| compound | symmetry | method | volume per atom [Å3/atom] |
|---|---|---|---|
| FrLi3Al8Sb4Te8 | I-4m2 | r²SCAN+D4 | 30.8 |
| W4PoO15 | P-1 | r²SCAN+U | 13.0 |